First-principles data

| compound | system | functional | remark | result |
|---|---|---|---|---|
| melt-quenched amorphous InGaZnO4 (quench rate 3 K/ps) | O atom (bonded to 3 In and 1 Ga at 1.89 to 2.31 Å), quenched sample no. 5, free of defects | LAK on r²SCAN geometries | such values missed their lab check; a learned potential made the glass | ¹⁷O NMR quadrupolar coupling parameter C_Q 2.75 MHz |
| α-cristobalite SiO2(101) with 4.9 NH2 per nm² and adsorbed HF | 0.61 intact molecules per nm² | ωB97M-V//r²SCAN+rVV10 | not checked against measurements; the surface is metastable, as it has a lower form | adsorption energy (negative if bound) -0.61 eV |